DFT results

With r²SCAN, we obtain for Hf2Zn (I4/mmm) a Zn quadrupolar coupling constant CQ (absolute value) of 3.61 MHz and a highest Zn NQR frequency of 1.08 MHz.
Calculations on CsKPdTe₂ (Imm2, no. 44) with r2SCAN+rVV10 yield a K quadrupolar coupling constant CQ (absolute value) of 1.91 MHz, a highest K NQR frequency of 1.01 MHz, a zz component of the Te electric-field-gradient tensor in its principal axis system of -30.4 ×10²¹ V/m² and an EFG asymmetry (Te) of 0.00.
With r²SCAN, we obtain for HfPt2Zn (Pmmn) a Zn quadrupolar coupling constant CQ (absolute value) of 4.21 MHz and a highest Zn NQR frequency of 1.16 MHz.
With r2SCAN+rVV10, we obtain for Ga2TeSeS (Cc) a S quadrupolar coupling constant CQ (absolute value) of 18.0 MHz and a highest S NQR frequency of 9.04 MHz.
Calculations on Nb2V2CoNi (Amm2) with r²SCAN yield a Ni quadrupolar coupling constant CQ (absolute value) of 11.7 MHz and a highest Ni NQR frequency of 6.76 MHz.
With r2SCAN+rVV10, we obtain for La₅Sb₃Br (P6₃/mcm, no. 193) a Br quadrupolar coupling constant CQ (absolute value) of 40.1 MHz and a highest Br NQR frequency of 20.1 MHz.
With r2SCAN+U+rVV10, we obtain for K₂LiCoCl₆ (P-3m1, no. 164) a Li quadrupolar coupling constant CQ (absolute value) of 0.030 MHz, a highest Li NQR frequency of 0.015 MHz, a zz component of the Co electric-field-gradient tensor in its principal axis system of 0.20 ×10²¹ V/m², an EFG asymmetry (Co) of 0.00, a Co quadrupolar coupling constant CQ (absolute value) of 2.06 MHz and a highest Co NQR frequency of 0.441 MHz.
Calculations on BaMgAg₄Zn₂ (R-3m, no. 166) with r²SCAN yield a Mg quadrupolar coupling constant CQ (absolute value) of 0.236 MHz, a highest Mg NQR frequency of 0.071 MHz, a zz component of the Zn electric-field-gradient tensor in its principal axis system of 4.34 ×10²¹ V/m², an EFG asymmetry (Zn) of 0.00, a Zn quadrupolar coupling constant CQ (absolute value) of 12.8 MHz and a highest Zn NQR frequency of 3.84 MHz.
Calculations on Li₃Cr₂ZrS₆ (C2/m, no. 12) with r²SCAN yield a Zr quadrupolar coupling constant CQ (absolute value) of 12.5 MHz and a highest Zr NQR frequency of 3.74 MHz.
Calculations on Na₃CrCl₆ (P-31c, no. 163) with r2SCAN+U yield a Cl quadrupolar coupling constant CQ (absolute value) of 22.6 MHz and a highest Cl NQR frequency of 11.3 MHz.
Calculations on SrCuAgSn₂ (I-4m2, no. 119) with r²SCAN yield a Cu quadrupolar coupling constant CQ (absolute value) of 2.66 MHz, a highest Cu NQR frequency of 1.33 MHz, a zz component of the Ag electric-field-gradient tensor in its principal axis system of -1.02 ×10²¹ V/m², an EFG asymmetry (Ag) of 0.00, a zz component of the Sn electric-field-gradient tensor in its principal axis system of 9.09 ×10²¹ V/m² and an EFG asymmetry (Sn) of 0.10.
Calculations on Sc₃Al₅O₁₂ (Ia-3d, no. 230) with r²SCAN yield an O quadrupolar coupling constant CQ (absolute value) of 0.684 MHz and a highest O NQR frequency of 0.195 MHz.